Crystal  Case  Method  Remark  ²H QCC (C_Q) [MHz]  Quadrupolar asymmetry parameter ηQ
amorphous InGaZnO4 quenched at 270 K/ps  H atom (neighbours Zn at 1.73 Å (which has 3 O), In at 2.06 Å (5 O), In at 2.29 Å (5 O); nearest O at 2.72 and 2.76 Å) at an O vacancy holding one H (charge -1; as H on metal; the missing O was bonded to 2 In and 2 Zn; nearest metals Zn at 1.8 Å, In at 2.1 Å, Zn at 2.1 Å, In at 2.4 Å and Ga at 3.3 Å)  HSE06 on r²SCAN geometries  such values missed their lab check, which had only other elements; a learned potential made the glass; it may ionize in a larger cell; metals trap two of the electrons, and in HSE06 such forms are almost never as stable as charge +1  0.040  0.70